DFT results

Crystal & Symmetry & Method & Total magnetic moment per atom [Bohr magnetons per atom] \\
\hline
ordered HgGe0.5Si0.5P2 & I-42m, #121 & r2SCAN+rVV10 & 0.0 \\
Be4CdTe5 & Cmc21, #36 & r2SCAN+rVV10 & 0.0 \\